crystal & symmetry & method & density of states within about 0.4 eV of the Fermi level [states/eV per atom] \\
\hline
Sn2TeSe3 & C2/m & LDA & 0.247 \\